DFT results

Compound, Symmetry, System, Method, Remark, Result, lab value
CsVCl₆, F4̄3m, -, HSE06 hybrid DFT, doubtful, hole mass (harmonic mean over directions) 2.923 m_e, -
C₆H₉N₃S₂, P2₁, +3% (001) biaxial strain, rVV10, -, lattice constant a 6.242 Å; lattice constant b 7.634 Å; lattice constant c 10.26 Å; density 1.273 g/cm³; mean distance to the nearest neighbour 1.186 Å; shortest distance from C to its first shell of neighbours 1.084 Å, -
tetragonal perovskite SrRuO₃, I4/mcm, -, HSE06 hybrid DFT, -, density of states within about 0.2 eV of the Fermi level 0.180 states/eV per atom; spin polarisation near the Fermi level -99.98 %; largest spin moment on one atom 1.132 μB, "SrRuO3 (perovskite, Pnma): ordered moment 1.4 μB (for Ru, neutron diffraction)"
In₂Al₂PAs₃, Cmmm, -, WC, -, density of states within about 0.2 eV of the Fermi level 0.479 states/eV per atom, -